Computed values

At the HSE06 level, W substituting for In, with extra H, close to the interface of amorphous Al$_2$O$_3$ with bixbyite-type In$_2$O$_3$(001) (located in bixbyite-type In$_2$O$_3$ at a distance of 3.7 Å from interface 1) (remark: one site in one model; the passivant doesn't stay bonded at the defect; not checked against measurements) shows a binding energy (positive if bound) relative to interstitial H 7.3 Å into the bixbyite In2O3 (Fermi level at the VBM of bixbyite In2O3) of -0.78 eV, a binding energy (positive if bound) relative to interstitial H 7.3 Å into the bixbyite In2O3 (Fermi level at mid-gap of bixbyite In2O3) of -0.78 eV and a binding energy (positive if bound) relative to interstitial H 7.3 Å into the bixbyite In2O3 (Fermi level at the CBM of bixbyite In2O3) of -0.45 eV.